Computed values

DFT (PBEsol) run on NdOs2Al2B (P4/mmm) (remark: doubtful) finished: E_f = -0.5 eV per atom
MACE-MPA-0 (machine-learned potential) run on YGaCO (R-3m) finished: B_0 = 133 GPa